* Ti₅In₂Sn [I4/mmm, No. 139], (100) surface plane, slab thickness = 10.3 Å: SevenNet-0 (machine-learned potential) surface energy 1.34 J/m²
* InSn3 [P63/mmc], (0001) surface, 8.2 Å film: WC surface energy 0.51 J/m²